Simulation summary

Compound; Symmetry; Theory; Density of states within about 0.2 eV of the Fermi energy [states/eV per atom]
HfNbZnC; P-3m1; r2SCAN; 0.574